Simulation summary

When Co$_{3}$NiMn$_{4}$ (Im-3m) is calculated with DFT (LDA), the formation energy is 0.18 eV per atom.